Compound & Symmetry & Case & Method & Remark & Result \\
\hline
L12 Pd3Fe & - & ε_biax = +3% in the (110) plane & r2SCAN meta-GGA & - & min. optical phonon freq. at Γ (imag. as negative) 105.4 cm-1 \\
YK2O6Br & Fm-3m & with the lattice vectors of K2YO6I & r2SCAN meta-GGA & - & min. optical phonon freq. at Γ (imag. as negative) 137.2 cm-1; refractive index difference ne − no 0.000 \\
Ga6N2P2SbAs & P1 & - & DFT (PBEsol) & - & min. optical phonon freq. at Γ (imag. as negative) 67.61 cm-1 \\
orthorhombic AgCNS & - & ε_biax = -1% in the (001) plane & r2SCAN meta-GGA & - & min. optical phonon freq. at Γ (imag. as negative) 12.39 cm-1; relative permittivity εr (electronic contribution, averaged over directions) 3.691; direction-averaged n(0) 1.921 \\
ordered Ru2CS0.5Se0.5 & P-6m2 & - & DFT (PBEsol) & - & min. optical phonon freq. at Γ (imag. as negative) 27.45 cm-1 \\
GeBiTe3 & R-3 & with the lattice vectors of SiBiTe3 & PET-OMat-S+D3(BJ) (machine-learned potential) & - & min. optical phonon freq. at Γ (imag. as negative) 26.62 cm-1 \\
AsCu3 & Pm-3m & 3 GPa & HSE06 hybrid DFT & - & min. optical phonon freq. at Γ (imag. as negative) 126.3 cm-1 \\
Pd3Sc2Mg & P4/mmm & 10 GPa & r2SCAN meta-GGA & - & min. optical phonon freq. at Γ (imag. as negative) 93.33 cm-1 \\
Cd2SiS4 & I-42m & +3% [100] uniaxial strain, lateral dimensions fixed & DFT (PBEsol) & - & min. optical phonon freq. at Γ (imag. as negative) 61.73 cm-1; relative permittivity εr (electronic contribution, averaged over directions) 5.441; direction-averaged n(0) 2.333 \\
ordered Si0.5Ge0.25Sn0.25 & P3m1 & - & DFT (PBEsol) & - & min. optical phonon freq. at Γ (imag. as negative) 43.65 cm-1 \\
BaSnF6 & Fm-3m & +1.6% biaxial strain in the (001) plane & HSE06 hybrid DFT & - & min. optical phonon freq. at Γ (imag. as negative) 39.24 cm-1 \\
graphite (carbon) & P6_3/mmc & - & r²SCAN+rVV10 & - & min. optical phonon freq. at Γ (imag. as negative) 46.93 cm-1 \\
RuCrVTa & P4mm & - & HSEsol & - & min. optical phonon freq. at Γ (imag. as negative) 141.4 cm-1 \\
MnCuZn6 & P4/mmm & - & DFT (PBEsol) & doubtful: it relaxed to a cell whose proportions differ from the given one's by over 8% & min. optical phonon freq. at Γ (imag. as negative) 114.1 cm-1 \\
AlPdTi & P6_3/mmc & - & EAM (force field) & - & min. optical phonon freq. at Γ (imag. as negative) -31.52 cm-1 \\
ZnIr3Sc2 & P-3m1 & - & HSE06 hybrid DFT & - & min. optical phonon freq. at Γ (imag. as negative) 119.6 cm-1 \\